Simulation summary

SnZrSe4 [P-3m1], In_Sn defect, 1 in 4 by PBE+D3(BJ) (remark: doubtful: the moment doesn't fit the electron count, so bands are partly filled on this k-mesh) => net spin moment of the cell 0.681 μB, largest spin moment on one atom 0.069 μB
TiSiC2 [R3m], neutral V_Ti defect, 28-atom cell by RPBE => net spin moment of the cell 2 μB, largest spin moment on one atom 0.358 μB
ordered Ge0.5Si0.5O2 [C222_1], neutral V_Si defect, 24-atom cell by PBEsol+D3 => net spin moment of the cell 4 μB, largest spin moment on one atom 0.598 μB
YScAlN3 [P3m1], Zn substituting for Al, 1 in 4 by DFT-PBE (remark: doubtful: the moment doesn't fit the electron count, so bands are partly filled on this k-mesh) => net spin moment of the cell 0.696 μB, largest spin moment on one atom 0.104 μB
ScGe2SbTe5 [P3m1], Cl_Te defect (next to 3 Ge and 3 Sb), 1 in 20 by rev-vdW-DF2 (remark: doubtful: the moment doesn't fit the electron count, so bands are partly filled on this k-mesh) => net spin moment of the cell 0.558 μB, largest spin moment on one atom 0.093 μB
AlInPAs [R3m], neutral V_In defect, 28-atom cell by DFT (LDA) (remark: doubtful: the moment doesn't fit the electron count, so bands are partly filled on this k-mesh) => net spin moment of the cell 0.778 μB, largest spin moment on one atom 0.490 μB
ordered WSe1.25Te0.75 [P3m1], As_Te defect (site 2 of 3), 1 in 9 by PBE+D3(BJ) (remark: doubtful) => net spin moment of the cell 0.243 μB, largest spin moment on one atom 0.032 μB
Bi2Sb2S3Te3, Sn_Bi defect in a sheet, 1 in 4 by DFT-PBEsol (remark: doubtful: the moment doesn't fit the electron count, so bands are partly filled on this k-mesh) => net spin moment of the cell 0.551 μB, largest spin moment on one atom 0.089 μB
ZrHfBa2O6 [P4/mmm], F_O defect (next to 1 Hf and 1 Zr), 16.7% F by DFT-PBEsol (remark: doubtful) => net spin moment of the cell 0.336 μB, largest spin moment on one atom 0.082 μB
alpha-Si3N4, neutral V_N defect (site 4 of 4), 28-atom cell by DFT-PBE => net spin moment of the cell 0.999 μB, largest spin moment on one atom 0.109 μB
Al3GaB2N6 [Cm], neutral V_B defect (site 2 of 2), 36-atom cell by DFT-PBEsol => net spin moment of the cell 1 μB, largest spin moment on one atom 0.311 μB
In4TeSe2S [P3m1], As_Se defect (site 2 of 2), 25% As by PBEsol+D3 (remark: doubtful) => net spin moment of the cell 0.129 μB, largest spin moment on one atom 0.056 μB
ordered In0.5Al0.5P [R3m], neutral V_Al defect (site 2 of 4), 48-atom cell by r2SCAN+D3(BJ)-ATM (remark: doubtful: the moment doesn't fit the electron count, so bands are partly filled on this k-mesh) => net spin moment of the cell 2.75 μB, largest spin moment on one atom 0.314 μB
Ca2AsCl [P3m1], Ag_Ca defect (6-fold site), under +1.5% of biaxial strain in the (0001) plane (on the ordered crystal's own axes), 1 in 18 by DFT-HSE06 (remark: doubtful) => net spin moment of the cell 1 μB
In3GaSe3S [P3m1], neutral In vacancy (site 1 of 3), 32-atom cell by PBE+D3(BJ) (remark: doubtful: the moment doesn't fit the electron count, so bands are partly filled on this k-mesh) => net spin moment of the cell 0.555 μB, largest spin moment on one atom 0.034 μB
WMoS2Se2 [P3m1], neutral S-on-Mo antisite, 24-atom cell by PBE+D3(BJ) (remark: doubtful: the moment doesn't fit the electron count, so bands are partly filled on this k-mesh) => net spin moment of the cell 0.564 μB, largest spin moment on one atom 0.079 μB
Zr3Ge3N8 [R-3m], neutral V_Zr defect (6-fold site), 28-atom cell by DFT-PBEsol (remark: doubtful: the moment doesn't fit the electron count, so bands are partly filled on this k-mesh) => net spin moment of the cell 3.814 μB, largest spin moment on one atom 0.320 μB
In2CS [P3m1], Ti_In defect (3-fold site), under +1% of biaxial strain in the (0001) plane (on the ordered crystal's own axes), 12.5% Ti by PBE+U (remark: doubtful: the moment doesn't fit the electron count, so bands are partly filled on this k-mesh) => net spin moment of the cell 0.672 μB, largest spin moment on one atom 0.327 μB
ZrBaO3 [I4/mcm], N_O defect (site 2 of 2), 16.7% N by DFT-r2SCAN => net spin moment of the cell 1 μB, largest spin moment on one atom 0.583 μB
InGa2AlO6 [R3], Pb substituting for In, 1 in 4 by DFT-PBE => net spin moment of the cell 0.926 μB, largest spin moment on one atom 0.230 μB
In4Sb3As [P-43m], neutral As-on-In antisite, 32-atom cell by DFT (LDA) (remark: doubtful) => net spin moment of the cell 0.000 μB
ZrSiC2 [P3m1], Ga_Si defect (site 1 of 3), 11.1% Ga by DFT-PBE (remark: doubtful) => net spin moment of the cell 0.294 μB, largest spin moment on one atom 0.021 μB
SnGeSi2O8 [P1], Al_Si defect (site 2 of 2), 1 in 4 by DFT-r2SCAN => net spin moment of the cell 1 μB, largest spin moment on one atom 0.339 μB
Al2CuCo [P4/mmm], neutral Cu_Co defect, 32-atom cell by PW91 (remark: doubtful) => net spin moment of the cell 0.919 μB
ordered Ga0.5Al0.5N [P3m1], C_N defect (site 5 of 6), 5.56% C by DFT-PBE (remark: doubtful) => net spin moment of the cell 1 μB
ordered Mg0.5Zn0.5O [P3m1], neutral V_Zn defect, under +2% of biaxial strain in the (0001) plane, 36-atom cell by r2SCAN+D3(BJ) => net spin moment of the cell 2 μB, largest spin moment on one atom 0.280 μB
ordered Ge0.5Si0.5S2 [I-4], As_S defect, 1 in 20 by DFT-PBE => net spin moment of the cell 1 μB, largest spin moment on one atom 0.303 μB
GaInO3 [R32], Zn_In defect, 1 in 8 by DFT (LDA) => net spin moment of the cell 1 μB, largest spin moment on one atom 0.107 μB
Al2BiLuO6 [R3], Sn_Bi defect, 1 in 4 by DFT (LDA) => net spin moment of the cell 0.997 μB, largest spin moment on one atom 0.262 μB
BaAlBO3F2 [P-62c], La substituting for Ba, 25% La by DFT-r2SCAN => net spin moment of the cell 1 μB, largest spin moment on one atom 0.594 μB
MoWS2Te2 [P3m1], neutral V_Mo defect, 24-atom cell by PBE+D3(BJ) (remark: doubtful) => net spin moment of the cell 0.221 μB, largest spin moment on one atom 0.040 μB
Li4Cd2SiGeO8 [Pm], neutral Li vacancy (site 1 of 2), 32-atom cell by DFT-PBEsol => net spin moment of the cell 1 μB, largest spin moment on one atom 0.153 μB